DFT results

Formula & Case & Theory & Remark & Energy of the heaped or upright form less the flat-lying form [eV] \\
\hline
Ni2 on S-deficient monolayer MoS2 (freestanding, one S vacancy per 16 top S sites) & unreacted with the surface & rev-vdW-DF2 & the same calculation in r2SCAN+rVV10 missed its lab check; only one of the forms has an atom in the vacancy & 2.65 \\
Sn4 supported on H-capped Si(111), with a single H atom per top-layer Si atom & unreacted with the surface & rev-vdW-DF2 & the same calculation in r2SCAN+rVV10 missed its lab check; rests on an intact structure that is metastable against reacting with the surface; the flat form isn't level & 0.20 \\